DFT results

* Fe2NiGa [I4/mmm], (100) surface, 3.5 Å film: DFT-PBEsol net spin moment 1.4 μB per atom
* Mn2Pt2Ni7 [C2/m]: v2-sregTM net spin moment 1.1 μB per atom